Simulation summary

When AsBrMn2 [R3m] is calculated with r2SCAN+rVV10 (remark: doubtful: it includes the strain energy of another functional's geometry), the formation energy from the elements is -0.38 eV per atom.